With PBEsol, we obtain for the (110) surface of Li2CdSb in Fm-3m (9.5 Å film) a D(E) averaged from about 0.2 eV below to about 0.2 eV above E_F of 0.353 states/eV per atom.
With r2SCAN+rVV10, we obtain for the (001) surface of Au2Cu in I4/mmm (5.7 Å film) a D(E) averaged from about 0.2 eV below to about 0.2 eV above E_F of 0.272 states/eV per atom.
Calculations on trigonal Mo6Ta2Ti in P-31m with HSE12s yield a D(E) averaged from about 0.2 eV below to about 0.2 eV above E_F of 0.554 states/eV per atom.
With HSE06, we obtain for the (110) surface of Au5Cu4Ge in P4/mmm (6.6 Å film) (remark: doubtful) a D(E) averaged from about 0.2 eV below to about 0.2 eV above E_F of 0.248 states/eV per atom.